Computed values

wz-GaN with Ti and compensating vacancies on 18.8% and 6.25% of the cation lattice sites, respectively (stress-free, Ga<sub>36</sub>Ti<sub>9</sub>N<sub>48</sub> SQS supercell, one configuration) was studied in PBEsol (remark: not checked against measurements), where its lattice constant a equals 3.214 Å and its lattice constant c equals 5.153 Å.
Interstitial Ti in Si2ON2 (space group Cmc21) was studied in DD-RSH-CAM (remark: a lower state may be missing; less sure for a partly filled d or f shell; the carriers may be the host's own; a charge may not be stable; the host's gap may be too wide; the guest may have taken a host atom's site; this method missed its lab check), where its transition level above valence band (-2/-3) equals 7.07 eV and its transition level below conduction band (-2/-3) equals 1.03 eV.
Within r²SCAN-D4/SMD//B3LYP-D4, the conversion of CH<sub>3</sub>C(O)OOH and Si(OH)(GeH<sub>3</sub>)(SiH<sub>3</sub>)<sub>2</sub> to CH<sub>3</sub>COOH and Si(OH)(SiH<sub>3</sub>)<sub>2</sub>(OGeH<sub>3</sub>) in an aqueous medium (undissociated species, c = 1 mol/L, pure H2O as implicit solvent only) (remark: checked against only a few measurements) is found to have a Gibbs energy of reaction at 25 °C of -427.2 kJ/mol.
the Σ25 (534)[11-2] symmetric tilt grain boundary in fcc Al was studied in RPBE (remark: the same calculation in r2SCAN missed its lab check), where its grain boundary energy equals 0.463 J/m².
Within TASK on r²SCAN geometries, bulk GaAs (F-43m) in which 3.12% of the gallium sites are occupied by zinc (impurity density 6.9×10²⁰ cm⁻³) (periodic neutral impurities, r2SCAN lattice of the undoped host, spin-orbit coupling neglected) (remark: not checked against measurements) is found to have a number of free holes per dopant of 1.
surface-bound PF<sub>3</sub> on the mixed Al/Ru-terminated (110) plane of RuAl (periodic surface cell of 1.01 square nanometres) was studied in harmonic free energies on r²SCAN+rVV10//rev-vdW-DF2 (remark: not checked against measurements; rough, and ignores reactions), where its equilibrium coverage (200 °C, under 10 Pa of PF3) equals 4.9 per nm², its equilibrium coverage (300 °C, under 10 Pa of PF3) equals 4.9 per nm² and its equilibrium coverage (400 °C, under 10 Pa of PF3) equals 3.9 per nm².
the gas-phase dissociative ionization e⁻ + Ir(allyl)(CO)3 → Ir(allyl)(CO)2 + CO⁺ + 2 e⁻ was studied in B2GP-PLYP-D3(BJ)//ωB97X-D3(BJ) (remark: not checked against measurements), where its thermochemical threshold energy at 0 K equals 14.94 eV.
Within RPBE on rescaled rev-vdW-DF2 geometries, Mo in place of one Si atom 4.5 Å below the Si-terminated hexagonal MoSi2(10-11) surface (remark: the same calculation in rev-vdW-DF2 missed its lab check on pure metals) is found to have a substitution energy (Mo taken from solid Mo, Si returned to solid Si) of 2.24 eV.